DFT results

1. Mg8Pd2Ag4SnSi (C2/m): r2SCAN (remark: doubtful: it includes the strain energy of another functional's geometry) formation energy referenced to the R-3m phases of Mg4PdAg2Sn and Mg4PdAg2Si 0.893 meV atom⁻¹